DFT results

crystal  symmetry  case  method  remark  energy of substitution [eV]
Zr3Hf3CN3  Cm  bismuth atom occupying a hafnium lattice site (next to 3 N), substituted fraction x = 1/9  DFT (PBEsol)  -  2.20
ZrTiSe3Te  Pm  Sb substituting for Te (next to 2 Ti and 1 Zr), 1 in 4  DFT (LDA)  doubtful: it includes the strain energy of another functional's geometry  1.04